{"compound": "Ag2Ni2TeO6", "space_group": "No. 12", "method": "hybrid DFT (HSE06)", "theoretical band gap [eV]": 2.0}
{"compound": "PuNiAsN", "space_group": "No. 129", "method": "hybrid DFT (HSE06)", "theoretical band gap [eV]": 0.0}
{"compound": "Cs3MoReO8", "space_group": "No. 160", "method": "hybrid DFT (HSE06)", "theoretical band gap [eV]": 4.7}
{"compound": "orthorhombic CuTe", "method": "hybrid DFT (HSE06)", "theoretical band gap [eV]": 0.0}
{"compound": "LaAl4", "space_group": "No. 74", "method": "DFT (r2SCAN)", "theoretical band gap [eV]": 0.0}
{"compound": "NaTl2InCl6", "space_group": "P21/c", "method": "hybrid DFT (HSE06)", "theoretical band gap [eV]": 4.2}
{"compound": "Ba3Sc2(PO4)4", "space_group": "P21/c", "method": "hybrid DFT (HSE06)", "theoretical band gap [eV]": 6.8}
{"compound": "Sr6Ir(CN2)2N3", "space_group": "No. 18", "method": "hybrid DFT (HSE06)", "theoretical band gap [eV]": 1.7}
{"compound": "Ce2SCl4", "space_group": "No. 15", "method": "r²SCAN+U", "theoretical band gap [eV]": 1.9}
{"compound": "CuP4Se3Cl", "space_group": "No. 14", "method": "hybrid DFT (HSE06)", "theoretical band gap [eV]": 2.5}
{"compound": "Zn3PI2Br", "space_group": "No. 6", "method": "hybrid DFT (HSE06)", "theoretical band gap [eV]": 2.8}
{"compound": "AuScSe2", "space_group": "No. 166", "method": "hybrid DFT (HSE06)", "theoretical band gap [eV]": 1.5}